Computed values

When electrons in Lu4Hf3O12 in P-1 is calculated with r²SCAN + spin-orbit coupling, the absolute Seebeck coefficient S(T = 600 K) at doping level N = 1e+18 cm⁻³ is -693 μV K⁻¹, the absolute Seebeck coefficient S(T = 600 K) at doping level N = 1e+19 cm⁻³ is -495 μV K⁻¹, the absolute Seebeck coefficient S(T = 600 K) at doping level N = 1e+20 cm⁻³ is -298 μV K⁻¹ and the absolute Seebeck coefficient S(T = 600 K) at doping level N = 1e+21 cm⁻³ is -114 μV K⁻¹. When rhombohedral TlNdTe2 in R-3m, rhombohedral is calculated with r²SCAN+rVV10, the Tl-projected ⟨ωph⟩ is 43 1/cm, the Nd-projected ⟨ωph⟩ is 97 1/cm and the Te-projected ⟨ωph⟩ is 91 1/cm.